Calculated properties

| formula | space group | case | theory | remark | result |
|---|---|---|---|---|---|
| ferroelectric LiTaO3 | R3c | Ni on Li's site | HSE06 | a further charge may be stable; this method missed its lab check | maximum stable charge state, q_max 3 e; minimum stable charge q_min -1 e |
| wurtzite ZnO | P63mc | Cu on Zn's site next to a vacancy of O, net spin 0 μB at charge +1 and 1 μB at charge 0 | HISS | one charge is never the lowest (negative U); this method missed its lab check | (+/0) donor level above the valence band 2.95 eV; (+/0) donor level below the conduction band 0.52 eV |
| Ge | - | Sb_{Ge}–Ga_{Ge} center, at the measured lattice, charge 0, atom: Sb with 1 Ga at 2.61 Å and 3 Ge at 2.61 Å, part of the defect | r2SCAN | - | ground-state partial charge on antimony from Bader analysis -0.08 e |
| bromellite (BeO) | - | V_{Be}–F_{O} center, most stable geometry for each charge state | DD-r2SCAN | the spin is unsure; not checked against measurements | lowest eigenvalue of the elastic dipole tensor in charge state +1, with the Fermi level at the VBM (positive for lattice expansion) 1.8 eV; elastic dipole P_mid (intermediate eigenvalue, positive for outward expansion of the crystal), charge +1, EF = VBM 3.8 eV; largest principal value of the elastic dipole tensor in charge state +1 with the Fermi level at the VBM (positive for lattice expansion) 10.1 eV |
| Mo5Si3 deposition via 5 Mo(CO)6(g) + 9 SiH2Cl2(g) → Mo5Si3(s) + 6 SiHCl3(g) + 30 CO(g) + 6 H2(g) | - | - | ωB97M-V with measured sublimation enthalpies and rev-vdW-DF2's formation energy of the solid | this method missed its lab check | heat of reaction at 298 K (ΔH) 7.01 eV |
| Mg at the Σ3 (112)[1-10] twin (coherent, symmetric tilt) in bcc W | - | substitutional at W site, 2.71 solute atoms/nm² | LAK + Landauer transport | the same calculation in r2SCAN missed its lab check on pure metals' clean boundaries; the functionals differ widely on the added resistance; may not be converged | ΔRA relative to the clean boundary 0.73 fΩ m²; RA 1.83 fΩ m²; R̄ 57.3 %; ballistic Landauer conductance per unit area 0.3125 ×10¹⁵ S/m² |
| gaseous GeH(OMe)2 | - | name: hydridodimethoxogermanium | binary-encounter-Bethe (BEB) theory on G0W0 levels//ωB97X-D3(BJ) | this method missed its lab check | total electron-impact ionization cross section at the peak 13.4 Å² |
| interstitial H near the interface of amorphous HfO2 on monolayer WS2 | - | 4.3 Å into the amorphous HfO2 from interface 1, bonded to 1 Hf + 1 O at charge +1, bonded to 2 Hf at charge -1 | r2SCAN+rVV10 | one site in one model; a metastable level in HSE06; its depth differs with its charge; the same calculation in HSE06 missed its lab check | defect level (0/-1) above the valence band edge of monolayer WS2 0.20 eV |
| gas-phase dissociative ionization e⁻ + CoCp(CO)(thf) → CoCp(thf) + CO⁺ + 2 e⁻ | - | thf: tetrahydrofuran | r2SCAN-D4//ωB97X-D3(BJ) | not checked against measurements; the double hybrid and the other functionals disagree; a ground state's spin is unsure | minimum energy thermochemically required for the reaction at 0 K 15.68 eV |
| elementary step Al(C2H5)(dmap)(ads) → Al(C2H5)(ads) + dmap(ads) on NiAl(100) with Al termination | - | dmap: 1-dimethylamino-2-propoxide | harmonic transition-state theory on rev-vdW-DF2 | this method missed its lab check on barriers | log10 kf(200 °C) in s⁻¹ 8.6; log10 kf(300 °C) in s⁻¹ 9.4; log10 kf(400 °C) in s⁻¹ 9.9; log10 of the reverse rate coefficient in s⁻¹ per surface site at 300 °C, for unit coverages of the reacting species 5.8 |
| amorphous In-Ga-Zn-O (In:Ga:Zn = 1:3:6) | - | O atom (bonded to 1 Ga and 2 Zn; to 1 In, 1 Ga and 1 Zn without the defect; 1.70 Å from the defect) at an O vacancy (charge +2; the missing O was bonded to 1 Ga and 3 Zn; nearest metals Zn at 2.0 Å, Zn at 2.1 Å, Zn at 2.1 Å, Ga at 2.5 Å and Zn at 3.2 Å) | r2SCAN | not checked against measurements; a learned potential made the glass; without the cell's charged background, about 0.2 eV higher per unit of positive charge; with the core hole its sign may differ | initial-state O 1s binding energy relative to the average for oxygen in the defect-free film 0.10 eV; initial-state O 1s core-level binding energy shift relative to the same atom in the defect-free structure 0.42 eV |
| amorphous In-Ga-Zn-O (In:Ga:Zn = 1:4:1) | - | O atom (bonded to 1 In and 3 Ga; 3.75 Å from the defect) at interstitial H (charge -1; as a hydroxyl; nearest metals Ga at 2.4 Å, Ga at 2.7 Å, In at 2.8 Å, In at 3.0 Å and Ga at 3.1 Å) | HSE06 on r2SCAN geometries | such values missed their lab check; a learned potential made the glass; metals trap two of the electrons, and in HSE06 such forms are almost never as stable as charge +1 | ¹⁷O QCC (C_Q) 3.40 MHz |
| gas-phase insertion pathway from BBr3 + GeH2 to BBr2GeH2Br | - | - | ωB97X-D3(BJ) | - | 298 K reaction entropy at 1 bar -144.3 J/(mol K); ΔZPVE from reactants to products 14.5 kJ/mol |
| amorphous InGaZnO4 surface with 6.9 OH groups per nm² | - | band of the umbrella of CH3 bonded to Ga (one mode per cell) at the reacting site after the step O-GaMe2* + H2O → O-GaMe(OH)* + CH4 (earlier: GaMe3 binds at O-H and loses Me as CH4), cell area 1.2 nm² | r2SCAN+rVV10 | not checked against measurements; one small patch, and a learned potential made the glass; the product may have lower forms | IIR per cell (E ⊥ surface) 3.8 km/mol |
| 3C-SiC | F-43m | Zn_{Si} defect, 3C polytype, charge 0, spin 1, about C3v symmetry, nucleus: C with 3 Si at 1.84 Å and 1 Zn at 1.96 Å, 3.36 Å from the atom with the most spin | PBEsol on HSE06 geometries | - | A_iso(¹³C) -1.28 MHz; anisotropic ¹³C HFC A_aniso (A∥ = A_iso + 2A_aniso) -1.27 MHz; atomic spin population (Voronoi partitioning) 0.045 electrons |
| a-Ga-Zn-O (cation ratio Ga:Zn = 1:2) | - | O atom (bonded to 3 Zn; 3.10 Å from the defect) at an O vacancy (charge 0; the missing O was bonded to 1 Ga and 3 Zn; nearest metals Zn at 1.4 Å, Zn at 1.8 Å, Zn at 1.8 Å, Ga at 3.2 Å and Zn at 3.2 Å) | LAK on r2SCAN geometries | such values missed their lab check; a learned potential made the glass; includes a lasting rearrangement of the glass | ¹⁷O QCC (C_Q) 4.43 MHz |
| gas-phase protolysis Ru(CH2CHCH2)2(cod) + HCOOH → Ru(CH2CHCH2)(HCOO)(cod) + CH3CHCH2 | - | cod: 1,5-cyclooctadiene | PW6B95-D3(BJ)//ωB97X-D3(BJ) | the same calculation in ωB97M-V missed its lab check on activation energies; part of the path wasn't followed, so the barrier may be higher; a far lower saddle may exist | activation enthalpy at 298 K relative to the separated reactants on the singlet surface 44.9 kJ/mol |
| ZnSe | - | C_{Zn} defect | DD-RSH-CAM | a charge may not be stable | (+/0) donor level above the valence band 1.76 eV; (+/0) donor level below the conduction band 1.32 eV; (0/-) acceptor level above the valence band 1.88 eV; (0/-) acceptor level below the conduction band 1.20 eV |
| the reaction HCOOH* → COOH* + H* on Ru(0001) precovered with 1.3 hfac per nm² | - | 1.59 nm² cell, hfac: hexafluoroacetylacetonate | optB88-vdW//rev-vdW-DF2 | the same calculation in rev-vdW-DF2 missed its lab check on clean surfaces' barriers; an adsorbed state may be short-lived | barrier height from the adsorbed reactant to the transition state 0.56 eV |
| α-cristobalite SiO2(101) with 4.9 single silanols per nm² | - | reaction O-SiHCl2* + OH → O-SiCl2* + H2O (hydrogen abstraction by a radical; following O-H* + SiHCl3 → O-SiHCl2* + HCl; the grafted Si is bonded to one O of the surface), 1.63 nm² cell | r2SCAN+rVV10 | - | vacuum-referenced highest occupied level of the unreacted slab -8.08 eV; vacuum-aligned lowest empty level of the slab before the surface reaction -1.37 eV; top of the slab's occupied states referenced to vacuum after the step once any gaseous product has left -6.35 eV; energy of the slab's lowest unoccupied state relative to the vacuum level after reaction and removal of any gas-phase product -3.76 eV |
| a-In-Zn-O (cation ratio In:Zn = 2:1) | - | O atom (bonded to 3 In; 2.89 Å from the defect) at an O vacancy (charge 0; the missing O was bonded to 3 In; nearest metals In at 1.3 Å, In at 1.7 Å, In at 3.4 Å, Zn at 3.5 Å and In at 3.5 Å) | LAK on r2SCAN geometries | such values missed their lab check; a learned potential made the glass; the structure isn't a minimum in HSE06; it may ionize in a larger cell; includes a lasting rearrangement of the glass | ¹⁷O QCC (C_Q) 3.53 MHz |
| a-In-Zn-O (cation ratio In:Zn = 1:5) | - | Zn atom (bonded to 4 O; 3.39 Å from the defect) at an O vacancy holding one H (charge +1; as H on metal; the missing O was bonded to 2 In and 2 Zn; nearest metals Zn at 2.0 Å, In at 2.2 Å, Zn at 2.3 Å, In at 2.4 Å and In at 2.8 Å) | HSE06 on r2SCAN geometries | such values missed their lab check; a learned potential made the glass | ⁶⁷Zn quadrupole coupling C_Q (eQV_zz/h) 20.1 MHz |
| monoclinic ZrO2 | P2_1/c | H_{i}–Y_{Zr} center, charge -1, spin 1/2, about C1 symmetry, nucleus: Zr with 7 O at 2.05 to 2.29 Å, 5.7 Å from the atom with the most spin | r2SCAN on HSE06 geometries | this charge is never the stable one | atomic spin population (Voronoi partitioning) 0.009 electrons |
| polar orthorhombic (Pca21) Hf0.5Zr0.5O2 with Al on 6.25% of the cation sites and Cl on 3.12% of the anion sites | - | no applied stress, one SQS realization with cell contents Hf15Zr15Al2O62Cl2 | HSE06 | not checked against measurements | lattice parameter a 5.332 Å; lattice constant b 5.046 Å; c-axis lattice constant 5.091 Å |